DFT results

[rev-vdW-DF2] Ru(0001) (clean), band of the antisymmetric deformation of CH3 bonded to two Ru (mixed with the umbrella of CH3 bonded to two Ru; the higher in wavenumber of 2 such; one mode per cell) at the reacting site after the step AlMe3 → AlMe2* + Me*, computational cell 1.0 nm² in area (remark: such values missed their lab check in r2SCAN+rVV10; the product may have lower forms): harmonic vibrational frequency = 1457 cm^-1
[r2SCAN+rVV10] (101) surface of α-cristobalite SiO₂ with 4.9 Q³ silanols/nm², band of the bend of OH bonded to Ru and Si (mixed with the bend of CH bonded to two C and Ru; one mode per cell) at the reacting site after the step Ru(chd)(CO)3 → Ru(chd)(CO)2* + CO (chd = 1,3-cyclohexadiene), computational cell 1.6 nm² in area (remark: such values missed their lab check in r2SCAN+rVV10; the product may have lower forms): harmonic vibrational frequency = 1038 cm^-1
[DFT (PBEsol)] adsorbate-free β-Si₃N₄(0001) surface, band of the C-H stretch of CH3 bonded to two Si (the 3rd highest in wavenumber of 3 such; one mode per cell) at the reacting site after the step SiMe3(NMe2) → SiMe3* + NMe2*, computational cell 1.5 nm² in area (remark: such values missed their lab check in r2SCAN+rVV10; the product may have lower forms): harmonic vibrational frequency = 2115 cm^-1
[HSE06 at r2SCAN's lattice] GaAs, complex of carbon replacing arsenic and antisite gallium on the arsenic sublattice (C(As)–Ga(As)), charge +1, Cs symmetry, local vibrational mode: the 3rd highest of 3, mainly a stretch of Ga-C (remark: the structure may be metastable in r2SCAN; the ground state's spin is unsure): harmonic wavenumber for a supercell of 64 lattice sites with single-k-point sampling = 582 cm^-1
[rev-vdW-DF2] OH-terminated monoclinic ZrO₂(001) (7.5 bridging OH nm⁻²), band of the antisymmetric Si-C stretch of CH3 bonded to Si (mixed with the rock of CH3 bonded to Si; one mode per cell) at the reacting site after the step O-H* + SiMe3(NMe2) → O-SiMe3* + HNMe2, computational cell 1.1 nm² in area (remark: such values missed their lab check in r2SCAN+rVV10; the product may have lower forms): harmonic vibrational frequency = 668 cm^-1
[rev-vdW-DF2] Mo(110) (clean), band of the bend of CH bonded to two C and two Mo (mixed with the C-C stretch of CH bonded to two C and two Mo; C-C stretch of CH bonded to two C and Mo; the 2nd highest in wavenumber of 7 such; one mode per cell) at the reacting site before the step C5H5* + H* → CpH (earlier: CpH dissociates at a bond to H), computational cell 1.1 nm² in area (remark: such values missed their lab check in r2SCAN+rVV10): harmonic vibrational frequency = 1256 cm^-1
[DFT (PBEsol)] amorphous InGaZnO4 with 6.9 OH per nm², band of the Zr-O stretch of OH bonded to In and Zr (one mode per cell) at the reacting site before the step O-ZrCl3* + H2O → O-ZrCl2(OH)* + HCl (earlier: ZrCl4 binds at O-H and loses Cl as HCl), 1.2 nm² cell (remark: such values missed their lab check in r2SCAN+rVV10; one small patch, and a learned potential made the glass; other bonds also changed, which the equation doesn't show; less sure, as it couples to atoms that were held): harmonic vibrational frequency = 615 cm^-1
[DFT (PBEsol)] H–Si(100)(2×1) with one Si–H bond per dimer atom, band of the antisymmetric deformation of CH3 bonded to O (4 modes per cell) at the reacting site after the step Si-H* + SiPh(OMe)3 → Si-SiPh(OMe)2* + MeOH, computational cell 1.2 nm² in area (remark: the product may have lower forms): harmonic freq. (intensity-weighted avg.) = 1415 cm^-1
[DFT (PBEsol)] otherwise H-terminated Ge(001)-2×1, band of the antisymmetric B-H stretch of BH2 bonded to two Ge (one mode per cell) at the reacting site after the step B2H6(g) → BH3* + BH3(g) (at the two atoms of one dimer (bare Ge and bare Ge)), computational cell 2.6 nm² in area (remark: the product may have lower forms): harmonic vibrational frequency = 2564 cm^-1
[rev-vdW-DF2] AlN(10-10) fully covered with Al–NH₂ and N–H groups (one adsorbate per top-layer Al or N), band of the rock of CH3 bonded to Si (mixed with the antisymmetric Si-C stretch of CH3 bonded to Si; the 3rd highest in wavenumber of 3 such; one mode per cell) at the reacting site after the step N-H* + SiMe3(NMe2) → N-SiMe3* + HNMe2, computational cell 0.9 nm² in area (remark: the product may have lower forms): harmonic vibrational frequency = 652 cm^-1
[DFT (PBEsol)] clean GaN(10-10) slab, band of the symmetric C-H stretch of CH3 bonded to Si (the higher in wavenumber of 2 such; 2 modes per cell) at the reacting site after the step SiMe3(NMe2) → SiMe3* + NMe2*, computational cell 1.0 nm² in area (remark: the product may have lower forms): harmonic freq. (intensity-weighted avg.) = 2937 cm^-1
[HSE06 at r2SCAN's lattice] alpha-Al2O3 in R-3c, C on O's site next to Hf on Al's site, charge 0, C1 symmetry, local vibrational mode: the only one (remark: its lab check passed, but had no case like this): harmonic frequency = 949 cm^-1
[r2SCAN+rVV10] monoclinic HfO₂(001) surface after amination, with 3.8 bridging NH₂ per nm² and 3.8 bridging OH per nm², gain peak (mostly the symmetric N-H stretch of weakly hydrogen-bonded NH2 bonded to two Hf) in the infrared difference spectrum (after less before, reacting groups only, field normal to the surface, 20 cm-1 line width) of the step N-H* + HfCl4 → N-HfCl3* + HCl, computational cell 1.1 nm² in area (remark: such values missed their lab check in r2SCAN+rVV10; the product may have lower forms): harmonic vibrational frequency = 3447 cm^-1
[PBEsol at r2SCAN's lattice] InP, antisite phosphorus on the indium sublattice (P(In)), charge 0, C3v symmetry, local vibrational mode: the highest of 6, 2-fold degenerate: harmonic wavenumber for a supercell of 64 lattice sites with single-k-point sampling = 384 cm^-1
[PBEsol at r2SCAN's lattice] 4H-SiC, complex of oxygen replacing carbon and titanium replacing silicon (O(C)–Ti(Si)), 4H polytype, charge -1, Cs symmetry, local vibrational mode: the only one, in a phonon gap (remark: its lab check passed, but had no case like this): harmonic frequency = 625 cm^-1